First-principles data

ZrOsAs in P31m, neutral As vacancy (next to 3 Os and 6 Zr), 27-atom cell, from the pure elements by PET-OMAD-S (machine-learned potential) => E_form 3.57 eV
Y2ScAlN4 in I-4, neutral Sc-on-Al antisite, 40-atom cell, from the pure elements by PET-OMat-S (machine-learned potential) => E_form -0.96 eV